Computed values

compound, symmetry, system, method, remark, result, experiment
SnSSe, "C2/m, No. 12", -, rev-vdW-DF2, doubtful, hole effective mass (harmonic mean over directions) 0.780 m_e, -
CdI2-type stannic selenide, -, -, PBE+D3, -, calculated direct band gap 0.676 eV, "smallest direct gap 1.62 eV (CdI2 type, single crystal, 300 K, forbidden direct transitions, optical absorption edge)"
HInO2, "Pmn21, No. 31", "(100) facet, 8.3 Å film", PBE0@PBE, -, CBM depth below vacuum 4.04 eV, -
beta-tungsten diphosphide, -, "(010) facet, 16.7 Å film", DFT-LDA, -, work function Φ 5.13 eV, -
Ta3Ge4Si2, "C222, No. 21", -, GGA-PBEsol, -, E_form -0.40 eV/atom, -
Hf4C3N, Pm-3m, "neutral Hf vacancy (next to 6 C), 32-atom cell", r²SCAN, -, average outward displacement of the defect's nearest neighbors 0.075 Å; maximum host-atom displacement 0.075 Å, -
SnPb3Ge4Si4, "Cm, No. 8", -, MACE-MPA-0 (machine-learned potential), -, Voigt–Reuss–Hill shear modulus 19.10 GPa; E_VRH 50.90 GPa; ω_max(Γ) of the simulation cell 346.9 cm⁻¹; mixing enthalpy with respect to Cm SnGeSi and Cm PbGeSi 10.15 meV/atom; ν (Hill average) 0.332; longitudinal wave velocity of the polycrystalline aggregate 3.612 km/s, -
Sb2SeTe2, "R3m, No. 160", "2D sheet, 2 layers", r2SCAN+D3(BJ), doubtful, ionisation energy 5.38 eV, -
Al3AsP2, P3m1, "neutral Al-on-P antisite (site 2 of 2), 24-atom cell", r2SCAN+D3(BJ), -, calculated largest spacing between adjacent energy levels near the Fermi level 0.281 eV; calculated E_LUMO − E_HOMO 0.000 eV, -
InSb3Se2Te4, Cm, "(010) surface, 6.3 Å film", GGA-PBE, -, specific surface energy 0.28 J m-2, -
MgBi2TiS6, R3, "Zn substituting for Bi (site 2 of 2), 1 in 6", PBEsol0, -, calculated E_LUMO − E_HOMO 0.000 eV, -
HfSnO4, "I41/amd, No. 141", "vanadium replacing Hf, 1 in 4", GGA-PBE, -, M_tot per cell 1 μ_B; highest spin magnetic moment among all atomic sites 0.770 μ_B, -